Computed values

- V_Si near the SiO$_{2}$/Si$_{0.75}$Ge$_{0.25}$(001) interface (Si$_{0.75}$Ge$_{0.25}$ pseudomorphic to Si), 7.8 Å from interface 1 on the Si$_{0.75}$Ge$_{0.25}$ side, 1×Ge + 3×Si neighbours, ε$_{F}$ at the Si$_{0.75}$Ge$_{0.25}$ VBM, vs. Si: HISS (remark: one site in one model; not checked against measurements) formation energy (charge +2) 4.48 eV, formation energy (charge +1) 4.19 eV, formation energy (charge 0) 4.26 eV, formation energy (charge -1) 4.86 eV, formation energy (charge -2) 5.88 eV
- germanium (Fd$\bar{3}$m, no. 227), ordered alloy with Sb on 1 of 16 Ge sites, charge-neutral Ge$_{15}$Sb cell with R3m symmetry: r2SCAN mean lattice constant a (of the host's cell) 5.768 Å
- hexagonal gallium nitride, Ir$_{i}$ center, charge 0, spin 1/2, about Cs symmetry, nucleus: Ga with 4 N at 1.91 to 2.06 Å and 1 Ir at 2.43 Å, 2.43 Å from the atom with the most spin, mean of 2 alike: DD-PBE0 on HSE06 geometries net spin on the atom (in its Voronoi cell) 0.011 electrons
- non-crystalline In–Ga–Zn oxide with [In]:[Ga]:[Zn] = 3:2:1, O atom (neighbours Ga at 1.91 Å (which has 3 O), In at 2.20 Å (6 O), In at 2.25 Å (6 O), In at 2.27 Å (6 O); 2.53 Å from the defect) at an O vacancy with one H 2.0 Å away (charge -1; as H on metal; the missing O was bonded to 3 In and 1 Ga; the metals nearest to the vacant site are Ga at 1.8 Å, In at 1.8 Å, In at 2.2 Å, In at 2.4 Å and Ga at 3.8 Å): r2SCAN (remark: not checked against measurements; a learned potential made the glass; it may ionize in a larger cell; metals trap two of the electrons, and in HSE06 such forms are almost never as stable as charge +1; without the cell's charged background, about 0.2 eV higher per unit of positive charge; with the core hole its sign may differ) initial-state O 1s binding-energy shift (relative to its element's mean in the defect-free film) 0.04 eV, initial-state O 1s binding-energy shift (relative to the same atom without the defect) -0.38 eV
- VN (P-6m2), dissolved Ir, rich limits set by the pure elements or spontaneous vacancies, ignoring other compounds: PBEsol on r2SCAN geometries (remark: the same calculation in r2SCAN missed its lab check; may not be converged with the cell's size; this route is in doubt) equilibrium activation energy of diffusion by N vacancies, from its most stable site (V-rich) 5.98 eV, equilibrium activation energy of diffusion by N vacancies, from its most stable site (N-rich) 14.25 eV
- CH$_{2}$C(C)NCCHN on Co/Si-terminated CoSi$_{2}$(110): rev-vdW-DF2 net Bader charge on the adsorbate -3.81 e, work function change on adsorption (one adsorbate per 1.21 nm²) -0.15 eV, highest harmonic wavenumber of the adsorbate 3010 cm-1
- reaction 3 WOF4(g) + 3/2 CH3CH(CH3)OH(g) → W(s) + 2 WF6(g) + 9/2 CO(g) + 6 H2(g): CCSD(T) with measured sublimation enthalpies reaction enthalpy at 298 K 7.50 eV
- Te on S's site beside a vacancy of S across the layer in free-standing monolayer 2H-MoS2: rev-vdW-DF2 (remark: not checked against measurements) binding energy (positive if they attract) (between neutral defects) -0.16 eV
- a shorted capacitor of polar (Pca21) Hf0.5Zr0.5O2 (111) between Pt(111) electrodes, 6 cation planes thick, ordered alloy, fcc Pt strained to fit the film, abrupt single-domain model, polarization counted from cubic fluorite, with Ta in place of all the outermost cations and 1/2 O added for each outermost cation at its top interface, at the bottom electrode: LDA on r2SCAN+rVV10 geometries (remark: the same calculation in r2SCAN+rVV10 missed its lab check; an electrode reconstructed; includes any change in the interface's bonding) change in the electron barrier on polarization switching (pointing away from the electrode minus toward it) -0.07 eV
- adsorbed Sb monomer at a type-B step (triangular microfacet) on Pd(111): r2SCAN+rVV10 (remark: this method missed its lab check on barriers; the program warned about an electronic state; the slab's magnetism may be an artefact) barrier for descending the step by a hop, from its upper edge 0.822 eV, Ehrlich-Schwoebel barrier by a hop (descent saddle less terrace saddle) 0.871 eV
- trigonal tantalum hemicarbide (P$\bar{3}$m1, no. 164), N interstitial migration, rate-limiting saddle for three-dimensional diffusion, N bonded to 6 Ta, with host C atoms pushed off their ideal sites: r2SCAN vibrational energy ħω of N in the fixed host (lowest of three modes) 60 meV, vibrational energy ħω of N in the fixed host (middle of three modes) 64 meV, vibrational energy ħω of N in the fixed host (highest of three modes) 75 meV
- CH$_{3}$OH(ads) → CH$_{2}$OH(ads) + H(ads) on Ru(0001) with 1.3 nm⁻² of preadsorbed 2,4-dimethylpentadienyl, 1.59 nm² cell, dmpd: 2,4-dimethylpentadienyl: rev-vdW-DF2 (remark: this method missed its lab check on clean surfaces' barriers) activation barrier from the adsorbed reactant 0.68 eV, reverse activation barrier from the separately adsorbed products 0.89 eV
- Mo replacing W at the (103)[010] STGB in C11b WSi$_{2}$, areal solute density 1/1.00 nm⁻²: r2SCAN (remark: not checked against measurements) segregation energy from a substitutional site in bulk WSi2 (negative if bound) (most stable site) -0.03 eV
- CH$_{2}$-for-N substitution in a suspended h-BN monolayer: dielectric-dependent range-separated hybrid r2SCAN (remark: the same atoms are lower as another defect; such values missed their lab check) transition level above valence band (+1/0) 3.78 eV, transition level relative to the vacuum level (+1/0) -4.06 eV, transition level above valence band (0/-1) 3.89 eV, transition level relative to the vacuum level (0/-1) -3.95 eV
- zinc blende aluminum phosphide, Ag$_{i}$ center: DD-RSH-CAM + a hydrogenic model with r2SCAN's band mass (remark: a lower state may be missing; less sure for a partly filled d or f shell; this method missed its lab check) transition level above valence band (+1/0) 2.44 eV, transition level below conduction band (+1/0) 0.05 eV
- non-crystalline In–Ga–Zn oxide with [In]:[Ga]:[Zn] = 5:1:3, Zn atom (bonded to 4 O; 3.67 Å from the defect) at an O vacancy holding two H (charge +2; as one H on metal and a hydroxyl; the missing O was bonded to 2 In, 1 Ga and 1 Zn; nearest metals In at 2.2 Å, Zn at 2.2 Å, In at 2.3 Å, Ga at 2.3 Å and In at 3.4 Å): LAK on r2SCAN geometries (remark: such values missed their lab check; a learned potential made the glass) quadrupole coupling C_Q of ⁶⁷Zn -28.3 MHz
- wurtzite aluminum nitride, nearest-neighbor Ti$_{Al}$–Zn$_{Al}$ pair, most stable configuration of each charge state: HSE06 (remark: not checked against measurements) transition level above the valence band top at a hydrostatic volume change of -1.5% (+1/0) 0.383 eV, transition level above the valence band top at a hydrostatic volume change of +1.5% (+1/0) 0.400 eV, transition level above the valence band top at -2% biaxial strain in the (001) plane (+1/0) 0.440 eV, transition level above the valence band top at +2% biaxial strain in the (001) plane (+1/0) 0.316 eV, transition level above the valence band top at -1% strain under uniaxial stress along [100] in the most favourable orientation (+1/0) 0.406 eV, transition level above the valence band top at +1% strain under uniaxial stress along [100] in the most favourable orientation (+1/0) 0.378 eV
- ZrC (Fm-3m), Na migration by the interstitial mechanism: r2SCAN (remark: not checked against measurements) migration barrier (in all three dimensions) 1.18 eV, solution energy at the highest saddle (against bulk Na) 8.82 eV
- bare TiN(100) modified by O replacing N (11.2 per square nanometre), recoil ejection of O from the surface, O knocked outward at 0° to the surface normal, no atom higher, 4 O-Ti bonds to the substrate, 0.71 nm² supercell at 0 K: r2SCAN mean length of its O-Ti bonds to the surface (before the kick) 2.10 Å, Bader charge of the kicked O (before the kick) -1.34 e, mean Bader charge of the Ti bonded to it (before the kick) 1.46 e
- monoclinic hafnium oxide, nearest-neighbor Sn$_{Hf}$–H$_{i}$ pair, spin state with total moment 1 μB for defect charge 0 and 0 μB for defect charge -1, metastable form of the defect at charge -1: r2SCAN + one-dimensional multiphonon theory with HSE06 coupling (remark: one charge is never the lowest (negative U); the host also self-traps holes; other routes probably dominate; such values missed their lab check badly, and real capture can be far faster) direct multiphonon capture cross-section at 300 K (hole capture at charge -1) 1.1e-24 cm²
- tetragonal tantalum nitride (Ta$_{4}$N$_{5}$) (I4/m, no. 87), Rh$_{Ta}$ center: RPBE on r2SCAN geometries (remark: not checked against measurements) solution energy (against bulk Rh and bulk Ta) 4.36 eV
- Ga-Zn-O in the amorphous phase (Ga:Zn at. ratio 1:1), O atom (bonded to 2 Ga and 1 Zn at 1.83 to 1.94 Å), defect-free quenched configuration #4: LAK on r2SCAN geometries (remark: such values missed their lab check; a learned potential made the glass) quadrupole coupling C_Q of ¹⁷O 4.51 MHz
- amorphous In-Ga-Zn oxide (In:Ga:Zn = 2:1:2), O atom (bonded to 1 In, 1 Ga and 1 Zn; 2.77 Å from the defect) at interstitial H (charge -1; as a hydroxyl; nearest metals In at 2.7 Å, Zn at 2.7 Å, Zn at 2.7 Å, Ga at 2.9 Å and Zn at 3.0 Å): HSE06 on r2SCAN geometries (remark: such values missed their lab check; a learned potential made the glass; metals trap two of the electrons, and in HSE06 such forms are almost never as stable as charge +1; includes a lasting rearrangement of the glass) quadrupole coupling C_Q of ¹⁷O 5.07 MHz
- gaseous Ir(MeCp)(chd), name: (1,3-cyclohexadiene)(methylcyclopentadienyl)iridium: G0W0@ωB97X-D3(BJ)//ωB97X-D3(BJ) (remark: not checked against measurements) binding energy of occupied level 7 (counted from the highest, with levels of like energy grouped) 11.6 eV, binding energy of occupied level 8 (counted from the highest, with levels of like energy grouped) 12.3 eV, binding energy of occupied level 9 (counted from the highest, with levels of like energy grouped) 12.6 eV, binding energy of occupied level 10 (counted from the highest, with levels of like energy grouped) 12.9 eV, binding energy of occupied level 11 (counted from the highest, with levels of like energy grouped) 13.3 eV, binding energy of occupied level 12 (counted from the highest, with levels of like energy grouped) 13.4 eV
- clean (101)-oriented anatase-type TiO$_{2}$ surface, reacted SiF4 (split into F3Si (on O and Ti) and F (on Ti)), surface coverage 0.86 nm⁻²: r2SCAN on r2SCAN+rVV10 geometries (remark: other products may be lower) shift of the vacuum level by the adsorbate (relative to the adsorbate-free surface) 0.48 eV
- α-alumina, nearest-neighbor O$_{i}$–O$_{i}$ pair, charge +2, C1 symmetry, atom: the defect's O with the shorter distance to its nearest O, with 1 O and 1 Al as neighbours: r2SCAN bond angle O-O-Al 104 degrees
- monoclinic IGZO (P2/m, no. 10), Re$_{Ga}$ center, Ga and Zn ordered in rows, charge +2, spin 1, about Cs symmetry, nucleus: O with 1 Re at 1.81 Å and 2 Zn at 2.08 Å, 1.81 Å from the atom with the most spin: HSE06 net p spin on the atom (in its PAW sphere) 0.061 electrons
- clean (001) facet of β-Mo$_{2}$N, etch step *NH + HBr(g) → Br (on 3 Mo) + *NH-H (HBr splitting its H-Br bond; once the site has reacted with 1 HBr), surface unit cell of 1.44 nm²: rev-vdW-DF2//r2SCAN+rVV10 (remark: not checked against measurements; its electronic state is in doubt; r2SCAN+rVV10's magnetism here may be an artefact; the surface is metastable, as it has a lower form) reaction energy (from the separated reactants to the product) -2.04 eV
- cluster of 6 Zn atoms on a single layer of 1T-HfS$_{2}$, no reaction with the surface: HSE06+D3(BJ)//r2SCAN+rVV10 (remark: the same calculation in r2SCAN+rVV10 missed its lab check; a larger cell may hold a lower, longer shape; the program warned about an electronic state) energy of the heaped or upright form less the flat-lying form 0.43 eV
- TiSi2 (Fddd), randomly placed Ru atoms on Ti sites, 6.2 per 100 lattice sites, or 19% of the Ti sites: PBEsol root-mean-square displacement of the atoms from their lattice sites 0.04 Å, largest principal strain against the perfect crystal at equal volume (in any cell, uncertain by up to 2 points) 1.0 %
- β-gallium oxide, Se$_{O}$ center, three-coordinated O site next to two octahedral Ga, defect charge +2, Se relaxed away from the ideal site: HSE06 (partly with r2SCAN force constants) + T-matrix (remark: not checked against measurements; the defect's scattering is probably a little low; a charged defect's resonance can depend on the cell's size) lowest resonant phonon-scattering frequency (sharp or broad, from the scattering phase shifts) 2.3 THz
- diamond cubic Si (Fd-3m), interstitial Cu, charge 0, spin 1/2, about Td symmetry, nucleus: Si with 4 Si at 2.36 Å, 7.09 Å from the atom with the most spin, mean of 12 alike: PBEsol on HSE06 geometries (remark: probably depends on the cell's size) net spin on the atom (in its Voronoi cell) 0.004 electrons